When gaseous Ti(NCO)4⁻ (doublet, anion of: tetrakis(isocyanato)titanium) is calculated with ωB97X-D3(BJ), the stockholder (Hirshfeld) charge on Ti is 0.65 e, the Hirshfeld charge on each isocyanato ligand is -0.41 e, the Hirshfeld spin on Ti is 0.85 and the Hirshfeld spin population on each isocyanato ligand is 0.04.
When a Ga atom (with a share of the trapped electrons; neighbours O at 1.86, 1.88 and 1.94 Å; nearest metal In at 2.66 Å; 1.47 Å from the defect) at an O vacancy (charge 0; the missing O was bonded to 3 In and 1 Ga; nearest metals Ga at 1.5 Å, In at 1.8 Å, In at 2.4 Å, In at 3.3 Å and Ga at 3.3 Å) in amorphous In-Ga mixed oxide with a molar In-to-Ga ratio of 3:1 is calculated with LAK on r²SCAN geometries (remark: such values missed their lab check; a learned potential made the glass), the nuclear quadrupole coupling constant C_Q of ⁷¹Ga is -19.2 MHz and the asymmetry parameter of the nuclear quadrupole interaction is 0.76.
We ran ωB97M-V//ωB97X-D3(BJ) on the reaction CHClI2⁺(g, rearranged) → CHClI(g) + I⁺(g) (remark: not checked against measurements) and found that its dissociation energy at 0 K is 2.96 eV.
When the gas-phase dissociative electron attachment e⁻ + ZrCpF2 → ZrCpF + F⁻ is calculated with B2GP-PLYP-D3(BJ)//ωB97X-D3(BJ) (remark: not checked against measurements), the thermochemical onset at 0 K is 3.33 eV.
We ran HSE on Cr on Si's site in diamond cubic Si (Fd-3m) (charge 0, spin 1, about Td symmetry) (remark: may be spin-contaminated) and found that its total spin-up minus spin-down population of the Cr atoms is 3.41 electrons and its total spin-up minus spin-down population of the Si atoms is -1.41 electrons.
We ran r²SCAN+rVV10 on pentakis(dimethylamido)tantalum adsorbed on methylated amorphous SiO2 (a model of SiOCH), with 2.8 Si-CH3 and 1.4 OH per nm² (1.45 nm² cell) (remark: one patch of a glass that a learned potential made; the slab may have a lower form) and found that its change in the cell's dipole moment on adsorption (positive if its positive end points outward) is 0.24 e Å, its vibrational zero-point term in the adsorption energy is 0.06 eV and its entropy of adsorption in the harmonic approximation at 250 °C and 1 bar is -226 J/(mol K).
When gaseous Mo(C6H6)(CO)⁻ (doublet, anion of: (benzene)(carbonyl)molybdenum) is calculated with ωB97X-D3(BJ), the zero-point energy correction is 2.923 eV.
We ran r²SCAN ΔSCF on r²SCAN+rVV10 geometries on a C atom (bonded to 2 H, C and Al; one of 3 alike) of intact adsorbed AlEt3 on Ir(111), with a quarter layer of O in fcc hollows (2×2) (coverage 0.98 per nm²) (remark: not checked against measurements; at best metastable, as a reacted form is lower) and found that its core-level C 1s binding-energy shift (relative to C bonded to 2 H, C and Al in gaseous AlEt3, after adding the adsorbate-free surface's work function) is -1.11 eV, its initial-state part of the C 1s shift (relative to C bonded to 2 H, C and Al in gaseous AlEt3, after adding the adsorbate-free surface's work function) is 0.86 eV and its final-state (screening) part of the C 1s shift (relative to C bonded to 2 H, C and Al in gaseous AlEt3, after adding the adsorbate-free surface's work function) is -1.97 eV.
When the gas-phase dissociative electron attachment e⁻ + MeN=CH2 → CH2NCH2 + H⁻ (parent molecule: N-methylmethanimine) is calculated with ωB97M-V//ωB97X-D3(BJ) (remark: not checked against measurements), the thermochemical onset at 0 K is 2.95 eV.
When P42/nmc tetragonal Hf0.5Zr0.5O2 containing 6.25% cerium on the metal sites (lattice-matched to the polar phase's (111) plane under 0% biaxial strain, own minimum-energy orientation, cation disorder from a single Hf15Zr15Ce2O64 SQS) is calculated with GGA-PBEsol (remark: not checked against measurements), the minimum pseudocubic lattice parameter is 5.077 Å, the length of the middle pseudocubic axis is 5.084 Å and the longest pseudocubic lattice parameter is 5.199 Å.
When the reaction [Pd(NH3)(H2O)3]²⁺ + NH3 ⇌ [Pd(NH3)2(H2O)2]²⁺ + H2O in aqueous solution is calculated with r²SCAN-D4/SMD//B3LYP-D4 with 12 explicit outer waters (remark: the same calculation in ωB97M-V/SMD missed its lab check; the method's mean absolute error on like measurements is 1.9 log units), the log10 of the stability constant at 25 °C is 9.0.
When an O atom (bonded to 1 In, 2 Ga and 1 Zn; 3.12 Å from the defect) at an O vacancy holding one H (charge +1; as H on metal; the missing O was bonded to 1 In, 1 Ga and 2 Zn; nearest metals Zn at 1.7 Å, Zn at 1.9 Å, Ga at 2.2 Å, In at 2.5 Å and Zn at 3.1 Å) in low-density amorphous InGaZnO4 (4.75 g/cm³) is calculated with HSE06 on r²SCAN geometries (remark: such values missed their lab check; a learned potential made the glass), the electric quadrupole coupling constant C_Q of the O-17 nucleus is -3.59 MHz.
When the reaction Ru(C6H6)(chd)* → Ru(cyclo[CCHCHCHCHCH])(chd)* + H* on Ru/Si-terminated CsCl-type RuSi(110) (chd: 1,3-cyclohexadiene) is calculated with r²SCAN+rVV10//rev-vdW-DF2 (remark: this method puts whole depositions too far uphill), the reaction energy relative to isolated adsorbed species, without coadsorbate interactions is -1.39 eV.
We ran r²SCAN on an extra Pb atom in porous organosilicate glass (SiCOH) with two methyl groups to three Si (charge state +1, averaged over cells) (remark: not checked against measurements; the glass is a bond-switching model; a saddle is unconfirmed) and found that its migration energy barrier to a distance of 10 Å, referenced to the lowest site is 0.76 eV.
We ran ωB97M-V//ωB97X-D3(BJ) on the gas-phase oxidative-addition pathway from IrCl3 + H2 to IrH2Cl3 and found that its κ_Eck (highest-energy TS, triplet channel, 100 °C) is 0.63, its κ_Eck (highest-energy TS, triplet channel, 200 °C) is 0.66, its κ_Eck (highest-energy TS, triplet channel, 300 °C) is 0.69 and its κ_Eck (highest-energy TS, triplet channel, 400 °C) is 0.71.
When bis(ethylcyclopentadienyl)ruthenium adsorbed on a full inhibitor layer of ethanol (bound by EtOH → C2H5O* + ½ H2; 5.7 per nm²), less one molecule per cell, on bare Ru(0001) (1.57 nm² cell) is calculated with rev-vdW-DF2//r²SCAN+rVV10 (remark: not checked against measurements), the energy change on adsorption of the intact molecule (negative if bound) is -0.61 eV.
We ran ωB97M-V/C-PCM//B3LYP-D4 on the aqueous Ge–Si oxidation reaction between H2SO5 and the GeH2(SiH3)–SiH3 molecular cluster model of SiGe (+3 explicit H2O, [preassociated etchant] = 1 M, one-step oxidation) (remark: this method missed its lab check; the change with temperature is unreliable; ωB97M-V's barriers for Ge and SiGe are far above those from measured etch rates) and found that its log10 k (Eyring, per bond, k in s⁻¹, 80 °C, 1 M preassociated etchant) is -9.5 and its log10 k (Eyring, per bond, k in s⁻¹, 130 °C, 1 M preassociated etchant) is -7.8.
We ran r²SCAN+rVV10 on the reaction SiH2Cl* → SiH2* + Cl* (decomposition of an adsorbed fragment; the group's Cl moves to a surface Si atom that is three or more bonds from its site, and its Si atom bonds to a surface Si atom that is two bonds from its site) at the two atoms of one dimer (Si-SiH2Cl and Si-Cl) on otherwise clean Si(001)-2×1 with one C atom replacing the atom at the nearest equivalent top site not bonded to the site (cell cross-section 2.36 nm² parallel to the surface) and found that its ΔZPE‡ is -0.02 eV.
We ran r²SCAN with HSE06 band edges on Zr_Be in wurtzite BeO (remark: an unsure finite-size correction; such peaks were too low in GaN) and found that its luminescence band maximum for radiative capture of a hole by the defect with charge +1 is 4.06 eV.
We ran RPBE on r²SCAN geometries on Ta diffusing interstitially in TiN (titanium nitride) (Fm-3m) (remark: not checked against measurements; a lower path may be missing) and found that its migration energy for three-dimensional diffusion is 2.23 eV and its highest saddle-point energy along the Ta diffusion path relative to bulk Ta is 11.97 eV.
When a surface O atom (bonded to 3 Al, and to C of the adsorbate; level with the adsorbate-free surface's top heavy atom) beside intact adsorbed CO2 on bare α-Al2O3 (0001) substrate (adsorbed at a surface density of 0.73 × 10¹⁴ per cm²) is calculated with PBEsol ΔSCF on r²SCAN+rVV10 geometries, the binding energy Eb of the oxygen 1s level with respect to the vacuum level of the surface without adsorbates (calibrated to one measured line) is 538.45 eV and the O 1s core-level shift with respect to the substrate line is 2.99 eV.
We ran r²SCAN with a full core hole on an O atom (neighbours Ga at 1.90 Å (which has 5 O), Zn at 1.91 Å (4 O), Zn at 2.12 Å (5 O), In at 2.16 Å (6 O)) in a-In–Ga–Zn–O with cation ratio In:Ga:Zn = 3:1:1 (non-defective cell, melt-quench realization 1, spectrum broadened by 1 eV, photon energies calibrated using the experimental ZnO peak) (remark: not checked against measurements; a learned potential made the glass) and found that its maximum cross-section σ_max of the 1st of 2 O K-edge absorption peaks is 1.34 Mb and its O K-edge XAS intensity at the top of peak 2 of 2 (as a cross section) is 0.62 Mb.
When the gas-phase reaction Ti(SiH3)4 → Ti(SiH3)3 + SiH3 is calculated with r²SCAN-D4//PBE0-D3(BJ) (remark: not checked against measurements; a species has a lower, rearranged form), the bond dissociation enthalpy at 298 K is 171.3 kJ/mol.
We ran r²SCAN on a freestanding (111) thin film (t = 0.43 nm) of intermetallic IrAl (Pm-3m) (5 atomic layers thick, Al-terminated top and bottom, current in the [10-1] direction at 300 K) (remark: not checked against measurements) and found that its ballistic Landauer conductance per unit width at μ − EF = -0.2 eV is 5.14 G₀/nm, its ballistic Landauer conductance per unit width at μ − EF = -0.1 eV is 4.87 G₀/nm, its ballistic Landauer conductance per unit width at μ − EF = +0.1 eV is 3.08 G₀/nm and its ballistic Landauer conductance per unit width at μ − EF = +0.2 eV is 2.87 G₀/nm.